Relaxed structures from a DFT study of interstitial O near the interface of amorphous Al2O3 on amorphous InGa3Zn2O8

They can include metastable forms and reference structures, such as a clean host or a free molecule. Learned potentials proposed many of the starting structures, and made any amorphous part.

A periodic cell (Al52Ga30In10O159Zn20), relaxed in r2SCAN:
271
Lattice="11 0 0 0 11 0 0 0 25.3497" pbc="T T T"
Ga 8.355 3.907 0.238
O 7.86 9.375 0.223
O 0.272 9.903 0.282
In 2.505 3.901 0.437
Zn 7.559 0.325 0.721
Zn 3.594 0.675 0.683
O 5.607 7.196 0.747
Ga 9.576 9.085 0.93
Ga 5.534 5.236 0.96
Ga 3.421 7.341 1.006
O 5.784 3.189 1.21
O 3.676 5.469 1.157
O 8.935 5.464 1.169
O 1.5 7.724 1.194
In 10.969 6.188 1.254
O 8.964 2.821 1.621
O 2.979 2.288 1.675
Zn 10.911 2.862 1.701
O 3.282 10.098 1.724
O 0.346 0.982 1.763
Zn 1.43 9.704 1.9
O 8.97 10.548 2.14
O 6.265 0.345 2.186
O 0.773 4.458 2.326
O 9.853 7.792 2.329
Ga 6.031 2.09 2.62
O 5.996 5.504 2.801
Zn 8.29 6.397 2.786
O 3.908 7.817 2.782
O 7.245 7.992 3.121
Ga 10.275 0.371 3.162
Zn 8.68 3.674 3.289
Ga 5.603 7.285 3.322
Ga 3.833 9.853 3.449
Ga 2.813 2.007 3.456
In 7.275 10.008 3.484
O 0.366 9.825 3.595
O 4.638 2.536 3.862
Zn 4.763 4.57 3.902
O 0.94 6.713 3.873
O 7.266 2.446 3.951
Ga 10.699 8.067 3.962
O 2.847 0.338 4.125
Ga 1.255 4.806 4.078
O 10.001 1.858 4.274
O 8.711 5.233 4.325
Zn 2.785 7.131 4.341
O 5.4 9.766 4.398
O 1.741 2.938 4.578
O 3.096 5.2 4.674
O 8.66 10.677 4.932
O 2.929 8.917 5.043
Zn 1.581 10.352 5.126
Ga 8.309 1.518 5.215
O 5.119 7.222 5.152
Ga 5.493 2.446 5.555
O 5.903 4.258 5.618
O 10.017 7.991 5.634
O 0.517 4.689 5.827
Zn 10.709 2.893 5.859
Ga 4.599 8.855 5.977
O 6.65 1.136 6.112
In 7.81 4.979 6.242
Zn 4.804 5.847 6.395
O 8.765 2.848 6.51
In 2.44 3.852 6.524
Zn 10.743 6.324 6.582
O 4.046 2.43 6.722
In 9.131 9.577 6.706
O 0.509 10.293 6.672
O 4.531 10.452 6.995
O 7.092 9.163 7.204
O 0.956 2.438 7.441
O 1.362 7.05 7.414
Ga 6.31 10.807 7.389
O 9.209 5.721 7.507
O 6.311 6.025 7.631
O 3.644 5.084 7.739
Ga 0.853 8.729 7.737
Zn 1.497 0.556 7.765
O 4.207 8.056 7.79
O 8.849 0.24 8.12
Ga 4.448 1.921 8.435
In 8.046 2.217 8.498
O 10.126 8.798 8.458
O 6.129 1.169 8.696
Zn 2.895 6.707 8.67
Ga 3.854 9.796 8.679
In 6.182 7.825 8.771
O 2.005 9.587 8.835
O 3.15 0.755 8.9
Ga 5.448 4.835 8.931
O 7.131 4.008 9.027
Ga 0.364 2.739 9.201
Zn 8.777 5.142 9.275
O 9.655 3.239 9.558
O 4.51 3.294 9.647
O 5.495 9.706 9.615
O 0.233 0.887 9.73
O 1.606 3.948 9.829
Ga 9.569 10.966 9.839
Ga 9.507 7.906 9.919
O 4.884 6.306 9.956
O 7.786 7.308 9.972
Zn 1.901 0.074 10.355
Zn 6.306 0.24 10.548
O 10.048 6.242 10.451
O 2.118 6.955 10.543
O 8.197 1.046 10.591
Ga 3.09 3.338 10.805
O 9.763 9.479 10.996
In 0.791 5.432 11.179
O 2.993 9.806 11.256
O 2.425 1.756 11.512
In 9.154 2.661 11.701
Zn 7.875 6.308 11.74
Ga 4.472 6.365 11.762
Ga 2.219 8.285 11.836
O 5.28 0.959 12.031
O 3.577 4.675 11.99
O 10.923 3.712 12.122
O 8.016 4.412 12.097
O 6.105 6.919 12.405
Zn 3.651 0.118 12.513
O 10.28 1.123 12.803
Ga 1.071 1.524 12.806
Ga 9.867 9.08 12.846
O 3.522 7.511 12.95
O 0.649 8.327 12.92
O 8.527 7.798 13.013
O 1.152 5.68 13.269
Ga 6.121 1.755 13.408
O 1.961 0.03 13.499
O 7.954 2.087 13.62
Ga 6.757 8.236 13.557
O 5.818 3.561 13.666
Zn 3.963 4.115 13.756
Al 7.562 4.055 13.758
Al 0.301 4.224 13.835
O 6.599 10.039 13.792
O 1.4 2.815 14.003
Al 0.836 7.108 14.237
O 9.804 5.272 14.251
O 9.723 10.047 14.407
O 9.37 3.881 14.548
Ga 9.425 0.943 14.558
O 7.383 5.538 14.776
Al 3.786 7.539 14.796
O 4.182 5.714 14.984
O 5.499 1.316 15.147
O 5.763 7.618 15.091
O 3.439 9.341 15.098
Al 2.058 10.495 15.159
O 10.457 7.399 15.263
Al 6.502 10.828 15.341
O 2.146 6.921 15.352
O 3.28 3.459 15.543
Al 8.917 6.425 15.458
Al 5.833 5.797 15.655
O 10.539 1.953 15.838
Al 1.509 2.552 15.793
O 0.81 4.335 15.782
O 8.097 0.37 15.926
Al 2.54 5.197 15.851
Al 9.988 9.01 15.916
O 2.326 0.994 16.035
O 8.321 8.134 16.003
O 0.705 9.724 16.043
Al 4.804 2.704 16.156
Al 9.825 3.555 16.444
O 5.827 4.123 16.487
O 5.81 9.778 16.539
Al 6.681 8.184 16.723
O 9.045 5.201 16.835
Al 4.136 9.358 16.758
O 8.14 2.888 16.968
O 4.126 7.652 17.049
O 6.684 6.364 17.204
Al 7.374 4.48 17.32
Al 8.043 1.226 17.485
O 2.631 5.319 17.602
O 2.962 10.221 17.628
O 4.381 1.963 17.664
O 1.609 2.611 17.756
Al 1.203 9.646 17.766
Al 2.762 1.05 17.906
O 10.271 9.139 18.109
O 10.39 3.489 18.212
Al 2.936 6.993 18.151
O 1.48 7.982 18.239
O 6.616 0.629 18.329
Al 1.295 4.359 18.387
O 9.454 0.84 18.486
O 6.983 8.551 18.451
O 0.998 0.245 18.578
Al 0.014 1.826 18.553
O 0.208 5.741 18.596
Al 7.342 6.839 18.924
Al 9.547 5.078 18.972
Al 10.836 7.456 18.952
O 7.618 4.794 19.062
O 9.088 6.875 19.094
Al 5.22 1.577 19.21
Al 9.546 10.265 19.346
Al 6.476 10.067 19.364
O 4.823 9.36 19.639
O 3.476 0.958 19.67
O 3.542 6.804 19.782
O 6.057 2.923 20.134
O 1.983 4.256 20.092
O 6.054 6.45 20.09
O 8.05 10.108 20.231
O 0.57 1.921 20.256
Al 1.094 0.168 20.476
Al 6.24 4.711 20.522
O 5.787 0.474 20.622
Al 4.997 7.84 20.635
O 2.208 9.758 20.592
O 9.879 4.709 20.689
O 0.279 7.512 20.677
Al 3.891 10.495 20.672
Al 3.034 5.513 20.844
O 10.541 10.343 20.768
Al 1.398 3.042 21.27
O 4.462 4.614 21.401
Al 6.653 1.822 21.489
Al 0.128 5.849 21.547
Al 1.82 8.166 21.534
O 6.34 8.59 21.614
O 1.884 6.262 21.944
O 3.683 8.199 21.887
Al 7.694 9.582 21.891
O 8.335 2.353 21.979
O 7.273 4.89 22.033
Al 8.957 4.22 22.155
O 1.102 0.419 22.274
O 2.778 2.456 22.267
O 0.499 3.989 22.415
O 4.006 10.934 22.489
Al 10.716 10.192 22.589
Al 4.217 3.406 22.677
O 9.185 9.069 22.717
O 9.859 6.048 22.775
O 7.186 0.11 22.851
O 5.707 2.469 22.852
O 0.906 8.844 23.039
Al 2.574 0.827 23.053
Al 6.651 5.773 23.45
Al 8.524 1.366 23.469
O 5.074 6.391 23.454
Al 4.285 7.913 23.492
Al 5.461 10.806 23.537
Al 9.316 7.487 23.554
O 10.029 0.486 23.876
O 9.315 3.777 23.953
Al 0.081 3.977 24.088
O 7.649 7.119 24.051
O 5.453 9.146 24.155
O 4.101 3.497 24.437
O 2.953 8.022 24.643
O 2.15 0.559 24.706
Al 5.756 2.603 24.777
O 6.689 4.585 24.833
Al 1.123 8.396 24.784
O 5.167 0.872 24.908
O 7.581 1.918 24.875
O 0.963 5.177 25.01
O 10.335 7.71 24.993
O 0.552 2.604 25.097
Al 6.645 8.199 25.079
Al 0.441 0.758 25.239

A periodic cell (Al52Ga30In10O159Zn20, charge +1, net moment 1 μB), relaxed in r2SCAN:
271
Lattice="11 0 0 0 11 0 0 0 25.3497" pbc="T T T"
Ga 8.345 3.89 0.23
O 7.854 9.373 0.227
O 0.268 9.902 0.291
In 2.494 3.9 0.448
Zn 7.556 0.324 0.708
Zn 3.586 0.673 0.683
O 5.591 7.197 0.733
Ga 9.574 9.085 0.929
Ga 5.525 5.231 0.956
Ga 3.425 7.341 1.004
O 8.942 5.452 1.141
O 5.78 3.186 1.211
O 3.67 5.468 1.167
In 10.971 6.184 1.24
O 1.503 7.724 1.198
O 8.962 2.805 1.612
O 2.977 2.282 1.68
Zn 10.908 2.86 1.704
O 3.285 10.101 1.736
O 0.356 0.981 1.775
Zn 1.434 9.704 1.904
O 8.98 10.547 2.135
O 6.266 0.337 2.176
O 0.782 4.457 2.317
O 9.858 7.787 2.328
Ga 6.031 2.079 2.613
Zn 8.291 6.394 2.743
O 6.004 5.499 2.791
O 3.922 7.817 2.784
O 7.254 7.987 3.099
Ga 10.283 0.364 3.166
Zn 8.671 3.661 3.269
Ga 5.616 7.276 3.315
Ga 2.81 1.987 3.457
Ga 3.85 9.854 3.454
In 7.286 10.002 3.461
O 0.377 9.821 3.611
O 4.638 2.522 3.856
Zn 4.769 4.556 3.884
O 0.953 6.711 3.874
O 7.264 2.431 3.953
Ga 10.71 8.06 3.954
Ga 1.267 4.807 4.065
O 2.857 0.326 4.15
O 10.011 1.85 4.281
O 8.728 5.232 4.278
Zn 2.798 7.127 4.318
O 5.421 9.765 4.399
O 1.749 2.94 4.574
O 3.113 5.2 4.674
O 8.67 10.664 4.917
O 2.962 8.891 5.058
Zn 1.601 10.302 5.139
Ga 8.325 1.508 5.213
O 5.174 7.208 5.155
Ga 5.51 2.432 5.536
O 5.902 4.247 5.605
O 10.076 8.004 5.652
Zn 10.721 2.919 5.838
O 0.545 4.706 5.821
Ga 4.641 8.834 5.966
O 6.67 1.133 6.12
In 7.819 4.978 6.17
Zn 4.82 5.84 6.398
O 8.771 2.871 6.487
In 2.474 3.862 6.5
Zn 10.779 6.328 6.588
O 4.064 2.416 6.716
In 9.145 9.552 6.681
O 0.603 10.281 6.743
O 4.577 10.405 7.014
O 7.126 9.134 7.213
O 0.994 2.481 7.423
O 9.196 5.749 7.429
Ga 6.357 10.79 7.384
O 1.318 7.067 7.529
O 6.346 5.974 7.623
Zn 1.557 0.625 7.71
O 3.658 5.085 7.755
O 4.263 8.002 7.805
Ga 0.855 8.761 7.854
O 8.865 0.267 7.994
Ga 4.466 1.877 8.416
In 8.067 2.212 8.462
O 10.105 8.936 8.583
O 6.15 1.144 8.7
Zn 2.9 6.713 8.654
Ga 3.908 9.731 8.69
In 6.253 7.784 8.755
O 3.166 0.691 8.856
Ga 5.502 4.786 8.911
O 2.092 9.412 9.006
O 7.195 3.993 9.11
Ga 0.413 2.715 9.191
Zn 8.9 5.12 9.19
O 9.702 3.209 9.526
O 0.309 0.839 9.632
O 4.541 3.259 9.627
O 5.546 9.659 9.642
Ga 9.662 10.849 9.657
O 1.649 3.916 9.871
O 5.062 6.221 10.011
O 7.871 7.242 9.972
Ga 9.592 7.88 10.075
O 10.317 6.216 10.156
Zn 1.962 0.019 10.335
O 8.274 0.942 10.498
Zn 6.338 0.227 10.551
Ga 3.158 3.312 10.816
O 2.398 6.867 10.755
O 9.884 9.509 11.024
In 0.827 5.356 11.203
O 3.095 9.848 11.341
O 2.515 1.724 11.499
Zn 7.445 6.033 11.479
In 9.154 2.522 11.619
Ga 4.269 6.391 11.688
O 5.378 1.061 12.042
Ga 2.302 8.362 11.957
O 10.977 3.421 12.116
O 8.158 4.366 12.081
O 3.547 4.63 12.063
O 5.997 6.942 12.382
Zn 3.725 0.219 12.548
O 8.931 7.209 12.481
O 10.43 0.768 12.645
Ga 1.107 1.574 12.734
Ga 10.356 9.85 12.805
O 0.718 8.473 13.01
O 3.538 7.518 13.06
O 8.442 8.29 13.07
O 0.608 5.666 13.259
Ga 6.249 1.839 13.423
O 1.989 0.061 13.506
Ga 6.465 8.286 13.531
O 8.129 1.991 13.587
O 6.065 3.654 13.701
Zn 4.182 4.153 13.787
Al 7.847 4.164 13.809
O 6.434 10.07 13.812
Al 0.143 4.066 13.876
O 1.343 2.757 14.052
Al 0.676 7.117 14.228
O 9.731 10.13 14.526
O 9.5 4.026 14.587
Ga 9.348 0.97 14.741
O 7.494 5.685 14.757
Al 3.711 7.516 14.902
O 4.198 5.715 15.036
O 5.501 1.395 15.124
O 5.741 7.638 15.142
O 3.404 9.327 15.143
O 2.051 6.812 15.248
Al 2.05 10.491 15.157
O 10.304 7.314 15.282
Al 6.401 10.858 15.369
O 3.299 3.447 15.509
Al 5.876 5.819 15.645
Al 1.51 2.523 15.822
O 0.805 4.306 15.808
Al 2.513 5.145 15.844
Al 8.759 6.531 15.761
O 10.525 1.928 15.893
O 7.989 0.381 15.979
Al 9.983 9.016 15.972
O 0.726 9.648 16.04
O 2.321 0.969 16.063
O 8.289 8.261 16.11
Al 4.798 2.726 16.19
Al 9.832 3.596 16.392
O 5.845 4.154 16.486
O 5.739 9.806 16.581
Al 6.639 8.249 16.779
Al 4.079 9.354 16.807
O 9.019 5.2 16.926
O 8.132 2.883 16.971
O 4.029 7.629 17.008
O 6.742 6.403 17.181
Al 7.358 4.433 17.386
Al 7.988 1.235 17.54
O 2.604 5.3 17.593
O 4.366 1.975 17.685
O 2.929 10.22 17.684
O 1.603 2.601 17.762
Al 1.186 9.644 17.785
Al 2.74 1.049 17.934
O 10.249 9.147 18.097
O 10.386 3.498 18.198
Al 2.885 6.962 18.164
O 1.45 7.975 18.249
O 6.572 0.628 18.376
Al 1.262 4.349 18.387
O 9.423 0.848 18.493
Al 10.984 1.83 18.546
O 6.92 8.549 18.508
O 0.955 0.245 18.58
O 0.193 5.749 18.602
Al 9.538 5.078 18.978
Al 7.32 6.845 18.967
Al 10.819 7.456 18.978
O 7.586 4.799 19.099
O 9.067 6.885 19.092
Al 5.185 1.572 19.244
Al 6.434 10.063 19.447
Al 9.53 10.278 19.352
O 4.76 9.364 19.626
O 3.442 0.963 19.69
O 3.519 6.793 19.778
O 1.962 4.256 20.09
O 6.018 6.443 20.103
O 6.037 2.914 20.15
O 8.042 10.138 20.241
O 0.544 1.927 20.251
Al 1.064 0.176 20.482
Al 6.203 4.703 20.553
Al 4.963 7.845 20.624
O 2.167 9.757 20.596
O 5.747 0.464 20.654
O 9.861 4.713 20.691
O 0.252 7.508 20.697
Al 3.846 10.486 20.689
O 10.521 10.339 20.774
Al 3.013 5.507 20.852
Al 1.381 3.039 21.27
O 4.438 4.606 21.408
Al 6.64 1.808 21.507
Al 1.795 8.169 21.547
O 6.327 8.641 21.541
Al 0.115 5.837 21.567
O 3.665 8.209 21.883
Al 7.692 9.599 21.9
O 8.322 2.356 21.971
O 7.256 4.889 22.042
O 1.871 6.268 21.95
Al 8.938 4.215 22.154
O 1.077 0.433 22.277
O 2.758 2.458 22.274
O 0.489 3.996 22.411
O 3.975 10.93 22.5
Al 10.7 10.197 22.6
Al 4.197 3.402 22.689
O 9.173 9.069 22.725
O 9.842 6.035 22.79
O 7.176 0.127 22.851
O 5.689 2.467 22.861
O 0.893 8.852 23.047
Al 2.55 0.83 23.061
O 5.066 6.4 23.428
Al 8.529 1.394 23.475
Al 6.638 5.775 23.456
Al 4.271 7.918 23.487
Al 5.444 10.815 23.531
Al 9.307 7.484 23.56
O 10.016 0.488 23.889
O 9.308 3.742 23.943
O 7.635 7.126 24.044
Al 0.073 3.969 24.087
O 5.456 9.146 24.128
O 4.089 3.499 24.448
O 2.948 8.03 24.644
O 2.138 0.553 24.713
Al 5.741 2.599 24.781
O 6.68 4.588 24.835
Al 1.12 8.402 24.791
O 5.159 0.868 24.912
O 7.567 1.927 24.877
O 0.959 5.173 25
O 10.33 7.711 24.995
O 0.546 2.601 25.102
Al 6.635 8.205 25.076
Al 0.433 0.756 25.25

A periodic cell (Al52Ga30In10O159Zn20, charge +1, net moment 1 μB), relaxed in r2SCAN:
271
Lattice="11 0 0 0 11 0 0 0 25.3497" pbc="T T T"
Ga 8.352 3.887 0.229
O 7.855 9.369 0.231
O 0.272 9.902 0.286
In 2.504 3.899 0.438
Zn 7.548 0.317 0.7
Zn 3.59 0.678 0.675
O 5.614 7.199 0.768
Ga 9.578 9.083 0.924
Ga 5.534 5.229 0.954
Ga 3.418 7.337 1.004
O 5.784 3.183 1.21
O 8.941 5.448 1.156
O 3.677 5.468 1.166
In 10.968 6.182 1.233
O 1.501 7.723 1.199
O 8.969 2.806 1.617
O 2.98 2.286 1.68
Zn 10.917 2.864 1.697
O 3.287 10.113 1.74
O 0.362 0.982 1.765
Zn 1.439 9.706 1.895
O 8.985 10.543 2.137
O 6.273 0.339 2.181
O 0.778 4.463 2.328
O 9.864 7.785 2.329
Ga 6.037 2.082 2.614
O 6.006 5.49 2.797
Zn 8.301 6.394 2.759
O 3.917 7.823 2.784
O 7.262 7.983 3.129
Ga 10.291 0.368 3.153
Zn 8.676 3.669 3.269
Ga 5.617 7.274 3.289
Ga 2.814 1.991 3.457
Ga 3.853 9.864 3.456
In 7.292 10.002 3.462
O 0.384 9.824 3.608
O 4.643 2.525 3.861
Zn 4.775 4.558 3.896
O 0.962 6.715 3.898
O 7.266 2.437 3.961
Ga 10.719 8.065 3.95
Ga 1.272 4.811 4.073
O 2.861 0.333 4.16
O 10.02 1.844 4.28
O 8.736 5.23 4.298
Zn 2.809 7.131 4.328
O 5.423 9.781 4.403
O 1.756 2.943 4.58
O 3.122 5.2 4.699
O 8.665 10.667 4.926
O 5.165 7.214 5.145
O 2.966 8.898 5.069
Zn 1.6 10.304 5.138
Ga 8.333 1.511 5.212
Ga 5.518 2.433 5.539
O 5.907 4.248 5.623
O 10.078 8.012 5.648
Zn 10.741 2.91 5.831
O 0.555 4.703 5.834
Ga 4.652 8.838 5.959
O 6.678 1.141 6.137
In 7.831 4.972 6.194
Zn 4.828 5.854 6.399
O 8.79 2.869 6.487
In 2.488 3.865 6.51
Zn 10.769 6.33 6.563
O 4.072 2.417 6.726
In 9.153 9.56 6.682
O 0.6 10.289 6.743
O 4.585 10.383 7.029
O 7.136 9.132 7.21
O 1.006 2.479 7.432
Ga 6.364 10.786 7.389
O 9.204 5.766 7.453
O 1.304 7.074 7.512
O 6.353 5.984 7.621
Zn 1.571 0.625 7.704
O 3.681 5.096 7.784
O 4.275 7.976 7.843
Ga 0.846 8.768 7.851
O 8.871 0.265 8.009
Ga 4.474 1.857 8.421
In 8.075 2.206 8.456
Zn 2.863 6.726 8.632
O 10.105 8.942 8.593
O 6.157 1.129 8.711
Ga 3.916 9.709 8.71
In 6.289 7.786 8.752
O 3.171 0.674 8.854
Ga 5.502 4.76 8.882
O 2.09 9.4 9.005
O 7.21 3.99 9.072
Ga 0.419 2.715 9.199
Zn 8.946 5.125 9.213
O 9.709 3.22 9.526
O 4.545 3.24 9.627
O 5.562 9.642 9.647
O 0.308 0.845 9.651
Ga 9.662 10.86 9.678
O 1.653 3.919 9.87
O 7.88 7.272 10.018
O 5.28 6.107 10.138
Ga 9.594 7.9 10.089
O 10.328 6.247 10.234
Zn 1.963 0.016 10.333
O 8.282 0.958 10.512
Zn 6.347 0.207 10.563
O 2.476 6.858 10.718
Ga 3.162 3.301 10.814
O 9.899 9.519 11.049
In 0.868 5.36 11.223
Zn 7.204 5.941 11.316
O 3.108 9.843 11.324
O 2.504 1.716 11.491
In 9.126 2.574 11.618
Ga 4.279 6.369 11.721
Ga 2.329 8.352 11.94
O 5.371 1.019 12.044
O 10.963 3.43 12.121
O 8.105 4.418 12.057
O 3.509 4.623 12.064
O 5.981 6.926 12.441
Zn 3.713 0.203 12.555
O 10.413 0.785 12.711
Ga 1.099 1.594 12.734
Ga 10.429 9.86 12.813
O 8.426 8.029 13.023
O 0.742 8.457 12.985
O 3.518 7.501 13.065
O 0.692 5.666 13.271
Ga 6.235 1.814 13.421
O 1.962 0.052 13.49
O 9.124 6.984 13.457
O 8.119 2.046 13.585
O 6.009 3.618 13.644
Ga 6.523 8.246 13.585
Zn 4.146 4.13 13.794
Al 7.788 4.152 13.791
O 6.488 10.043 13.807
Al 0.159 4.086 13.882
O 1.379 2.784 14.031
Al 0.707 7.127 14.242
O 9.71 10.058 14.497
O 9.494 4.145 14.552
Ga 9.375 0.943 14.689
O 7.377 5.57 14.825
Al 3.723 7.52 14.907
O 4.176 5.698 15.032
O 5.511 1.368 15.128
O 3.421 9.345 15.127
O 5.72 7.619 15.159
Al 2.057 10.498 15.153
O 2.075 6.833 15.265
O 10.452 7.302 15.44
Al 6.432 10.836 15.361
O 3.29 3.438 15.525
Al 8.833 6.466 15.518
Al 5.817 5.798 15.705
O 10.517 1.967 15.817
Al 1.516 2.536 15.809
O 0.804 4.316 15.793
Al 2.512 5.157 15.844
O 8.021 0.38 15.954
O 8.289 8.173 16.007
Al 9.987 8.981 16.006
O 0.722 9.686 16.032
O 2.321 0.978 16.05
Al 4.792 2.706 16.193
Al 9.819 3.629 16.365
O 5.805 4.129 16.527
O 5.77 9.785 16.573
Al 6.675 8.21 16.757
Al 4.1 9.359 16.795
O 8.133 2.907 16.927
O 9.013 5.241 16.877
O 4.011 7.637 17
O 6.659 6.389 17.235
Al 7.363 4.475 17.344
Al 8.003 1.261 17.505
O 2.598 5.305 17.593
O 4.357 1.95 17.681
O 2.942 10.223 17.671
O 1.595 2.602 17.754
Al 1.196 9.652 17.767
Al 2.737 1.047 17.929
O 10.226 9.154 18.064
O 10.379 3.506 18.175
Al 2.874 6.972 18.159
O 1.439 7.988 18.247
O 6.589 0.648 18.35
Al 1.262 4.352 18.384
O 9.428 0.86 18.474
Al 10.985 1.843 18.545
O 6.968 8.563 18.479
O 0.961 0.247 18.57
O 0.196 5.748 18.612
Al 9.532 5.083 18.966
Al 7.324 6.846 18.952
Al 10.81 7.456 18.966
O 7.6 4.792 19.08
O 9.069 6.886 19.108
Al 5.19 1.579 19.234
Al 9.527 10.285 19.334
Al 6.453 10.078 19.398
O 4.791 9.363 19.623
O 3.44 0.963 19.692
O 3.524 6.8 19.769
O 6.037 2.92 20.146
O 1.973 4.25 20.084
O 6.034 6.45 20.107
O 0.548 1.927 20.246
O 8.041 10.14 20.234
Al 1.078 0.173 20.469
Al 6.221 4.707 20.535
O 5.758 0.468 20.634
Al 4.977 7.845 20.625
O 2.185 9.754 20.591
O 9.866 4.706 20.683
O 0.255 7.518 20.686
Al 3.865 10.488 20.679
Al 3.02 5.508 20.839
O 10.529 10.339 20.753
Al 1.389 3.038 21.264
O 4.447 4.618 21.41
Al 6.643 1.814 21.497
Al 0.114 5.843 21.545
Al 1.802 8.165 21.534
O 6.326 8.622 21.58
O 1.871 6.264 21.935
O 3.672 8.196 21.882
Al 7.691 9.594 21.89
O 8.326 2.353 21.971
O 7.262 4.887 22.038
Al 8.946 4.214 22.149
O 1.085 0.426 22.266
O 2.766 2.456 22.27
O 0.492 3.99 22.406
O 3.988 10.926 22.495
Al 10.706 10.193 22.581
Al 4.205 3.405 22.681
O 9.178 9.069 22.713
O 7.178 0.12 22.849
O 9.85 6.039 22.778
O 5.695 2.466 22.857
Al 2.558 0.826 23.049
O 0.899 8.849 23.039
Al 8.528 1.38 23.467
Al 6.646 5.772 23.453
O 5.072 6.398 23.472
Al 9.312 7.485 23.549
Al 4.277 7.917 23.488
Al 5.451 10.806 23.532
O 10.024 0.485 23.878
O 9.313 3.756 23.945
O 7.644 7.121 24.047
Al 0.079 3.971 24.08
O 5.453 9.144 24.148
O 4.097 3.496 24.443
O 2.95 8.028 24.646
O 2.144 0.554 24.704
Al 5.751 2.599 24.775
O 6.688 4.583 24.834
Al 1.121 8.401 24.783
O 5.17 0.866 24.911
O 7.578 1.923 24.874
O 0.966 5.172 25.001
O 10.332 7.71 24.99
O 0.551 2.603 25.097
Al 6.639 8.196 25.077
Al 0.437 0.756 25.236
